When the reaction HCOOH* → COOH* + H* on Ru(10-15) precovered with 1.8 PhEt per nm² (1.69 nm² cell, PhEt: ethylbenzene) is calculated with r2SCAN+rVV10//rev-vdW-DF2 (remark: the same calculation in rev-vdW-DF2 missed its lab check on clean surfaces' barriers; an adsorbed state may be short-lived; the saddle is mainly another motion than the bond's breaking), the E_a from the adsorbed reactant is 0.23 eV.

When Al(CH3CH(CH2)CH3)2(CH2CHCH2)* → Al(CH3CH(CH2)CH3)2* + CH2CHCH2* over Al-terminated NiAl(100) is calculated with optB88-vdW//rev-vdW-DF2 (remark: the same calculation in rev-vdW-DF2 missed its lab check), the E_a from the adsorbed reactant is 0.26 eV and the E_a,app (from the gas-phase reactant) is -2.92 eV.

When the reaction Ir(EtCp)(chd)* → Ir(chd)* + (EtCp)* on Ir(211) precovered with 1.6 (EtCp) per nm² (1.82 nm² cell, chd: 1,3-cyclohexadiene) is calculated with r2SCAN+rVV10//rev-vdW-DF2 (remark: the same calculation in rev-vdW-DF2 missed its lab check on clean surfaces' barriers; an adsorbate's ring lies on the surface, and has nearly left its metal; the barrier may be far too high, as the path may not begin at the reactant's lowest pose), the E_a from the adsorbed reactant is 0.81 eV.

When the reaction SiI2* → SiI* + I* on Si-terminated TaSi2(10-12) precovered with 15.7 Si per nm² (1.53 nm² cell) is calculated with r2SCAN+rVV10//rev-vdW-DF2 (remark: the same calculation in rev-vdW-DF2 missed its lab check on clean surfaces' barriers; the surface itself rearranges; the layer rearranges into a lower form than its reference; the barrier may be too high, as the path starts above the reactants' lowest state; counts from the reactant's rearranged layer; the top may be too high, as its layer is in a higher form than the reactant's; the layer is metastable), the E_a from the adsorbed reactant is 0.37 eV and the reverse reaction barrier with respect to separately adsorbed products is 0.79 eV.

We ran rev-vdW-DF2 on the surface reaction CO(ad) → C(ad) + O(ad) on Mo(110) with coadsorbed chlorine at 8.9 atoms/nm² (cell cross-section 1.12 nm^2) (remark: this method missed its lab check on clean surfaces' barriers; the barrier may be too high, as the path starts above the reactants' lowest state) and found that its E_a from the adsorbed reactant is 1.36 eV and its TS energy shift, covered minus clean surface, gas-referenced is 1.39 eV.

We ran rev-vdW-DF2 on the reaction Ti(CH3CH(CH3)O)3(CH3C(CH3)O)* → Ti(CH3CH(CH3)O)3* + CH3C(CH3)O* on Si/Ti-terminated C54-TiSi2(131) (axes a < b < c) (remark: this method missed its lab check) and found that its E_a from the adsorbed reactant is 0.77 eV.

When the reaction Al(Me-amd)(C2H5)* → Al(Me-amd)* + C2H5* on Al/Ru-terminated RuAl(110) (Me-amd: N,N'-dimethylacetamidinate) is calculated with rev-vdW-DF2 (remark: this method missed its lab check), the E_a from the adsorbed reactant is 0.18 eV.

When the cleavage of surface-bound SiI into adsorbed I and Si atoms on the Co/Si-terminated (110) facet of CoSi2 is calculated with optB88-vdW//rev-vdW-DF2 (remark: the same calculation in rev-vdW-DF2 missed its lab check), the E_a from the adsorbed reactant is 0.35 eV.

We ran RPBE//rev-vdW-DF2 on the CH3CHCHC(CH3)O* → CH3CCHC(CH3)O* + H* step on a θ-CuAl2(101) slab with mixed Al/Cu termination and found that its E_a from the adsorbed reactant is 1.20 eV and its E_a,app (from the gas-phase reactant) is 0.65 eV.

When the elementary step SiH2I2* → SiHI2* + H* on tetragonal MoSi2(112) (Si termination) with (CH3)3CN pre-adsorbed at 2.4 per nm² (cell cross-section 1.65 nm^2) is calculated with rev-vdW-DF2 (remark: this method missed its lab check on clean surfaces' barriers; the barrier may be too low, as DFT didn't follow the whole path), the E_a from the adsorbed reactant is 0.54 eV, the reverse reaction barrier with respect to separately adsorbed products is 1.55 eV and the E_a,app (from the gas-phase reactant) is 0.12 eV.

We ran r2SCAN+rVV10//rev-vdW-DF2 on the elementary step CHCHCHCHC* → CHCHC* + C2H2* over silicon-terminated ZrSi2(021) indexed with c < a < b (remark: the same calculation in rev-vdW-DF2 missed its lab check) and found that its E_a from the adsorbed reactant is 0.74 eV.

We ran r2SCAN+rVV10//rev-vdW-DF2 on SiH3Cl* → SiH2Cl* + H*, Ni/Si-terminated NiSi(111), 1.9 Me-amd nm⁻² precoverage (1.54 nm² cell, Me-amd: N,N'-dimethylacetamidinate) (remark: the same calculation in rev-vdW-DF2 missed its lab check on clean surfaces' barriers; an adsorbed state may be short-lived; the layer rearranges into a higher form than its reference, and a lower one may exist; the search may have missed a lower arrangement of the layer; the barrier may be too low, as DFT didn't follow the whole path; getting through the layer probably has a higher barrier) and found that its E_a from the adsorbed reactant is 0.06 eV.

We ran rev-vdW-DF2 on the reaction CpH* → (Cp)* + H* on Cu(111) (remark: this method missed its lab check) and found that its E_a from the adsorbed reactant is 0.63 eV and its E_a,app (from the gas-phase reactant) is 0.02 eV.

When the reaction HCOOH* → HCOO* + H* on Rh(111) precovered with 1.3 hfac per nm² (1.57 nm² cell, hfac: hexafluoroacetylacetonate) is calculated with rev-vdW-DF2 (remark: this method missed its lab check on clean surfaces' barriers), the E_a from the adsorbed reactant is 0.46 eV and the reverse reaction barrier with respect to separately adsorbed products is 1.03 eV.

We ran optB88-vdW//rev-vdW-DF2 on the reaction RuCl4* → RuCl3* + Cl* on Ru/Si-terminated CsCl-type RuSi(110) precovered with 4.1 N(CH3)2 per nm² (0.97 nm² cell) (remark: the same calculation in rev-vdW-DF2 missed its lab check on clean surfaces' barriers; the surface itself rearranges; the layer rearranges into a higher form than its reference, and a lower one may exist; an adsorbed state may be short-lived; the saddle has no imaginary mode on a rigid slab) and found that its E_a from the adsorbed reactant is 0.55 eV.

We ran r2SCAN+rVV10//rev-vdW-DF2 on Al(CH3CH(CH2)CH3)2Cl* ⟶ Al(CH3CH(CH2)CH3)2* + Cl* over Al/Cu-terminated η2-CuAl(001) (cell axes b < c < a) (remark: the same calculation in rev-vdW-DF2 missed its lab check) and found that its E_a from the adsorbed reactant is 0.61 eV and its E_a,app (from the gas-phase reactant) is -1.46 eV.